the step in which adsorbed CH3C(O)CHCHCHC and adsorbed O react to give adsorbed CH3C(O)CHCCHC and adsorbed OH on Ru(0001) was studied in optB88-vdW//rev-vdW-DF2 (remark: the same calculation in rev-vdW-DF2 missed its lab check), where its ΔE‡ from the separately adsorbed reactants equals 1.67 eV.
Within RPBE//rev-vdW-DF2, the step in which adsorbed C2H5 and adsorbed O react to give adsorbed C2H4 and adsorbed OH on Mo(321) is found to have a ΔE‡ from the separately adsorbed reactants of 1.58 eV.
Within r2SCAN+rVV10//rev-vdW-DF2, the step in which adsorbed Rh(CH3)(PF3)2 and adsorbed H react to give adsorbed Rh(PF3)2 and adsorbed CH4 on Rh(211) (remark: the same calculation in rev-vdW-DF2 missed its lab check; the barrier may be far too high, as the path may not begin at the reactant's lowest pose; the slab's lower magnetic state isn't used) is found to have a ΔE‡ from the separately adsorbed reactants of 1.02 eV.
the reaction Ir(CH2CHCH2)2* + H* → Ir(CH2CHCH2)* + CH3CHCH2* on Ir(111) was studied in RPBE//rev-vdW-DF2 (remark: the barrier may be far too high, as the path may not begin at the reactant's lowest pose), where its ΔE‡ from the separately adsorbed reactants equals 1.06 eV.